Co2NiGe2 in P-6m2, #187, palladium at the nickel position (Pd_{Ni}), substituted fraction x = 1/6 by r2SCAN+rVV10 (remark: not the ground state; doubtful: it includes the strain energy of another functional's geometry) => substitution energy E_sub 0.85 eV